Computed values

Compound  Symmetry  Method  Compression modulus [GPa]  experiment
BeICl  C2/c  r2SCAN+rVV10  12  -
tetragonal LiZn₁₂  I4/mmm  r2SCAN  77  -
monoclinic Ac₃Cu₂Ge₄  C2/m  r2SCAN  77  -
tetragonal PrPd₂Ag₇  P4/mmm  r2SCAN  102  -
orthorhombic Cs₂AuF  Cmcm  r2SCAN+rVV10  17  -
trigonal ScAlMoO₆  P321  r2SCAN+U  193  -
rock salt KCl  Fm3̄m  r2SCAN+rVV10  21  bulk modulus = 18.4 GPa
KIO3  Pc  r2SCAN+rVV10  32  -
monoclinic SiO₂  P2₁/c  r2SCAN+rVV10  30  SiO2 (amorphous, fused quartz): bulk modulus = 36.5 GPa
Li4HgP2  R3m  r2SCAN  50  -
triclinic CdZn(CO₃)₂  P1̄  r2SCAN  117  -
Dy2OS2  P21/c  r2SCAN  100  -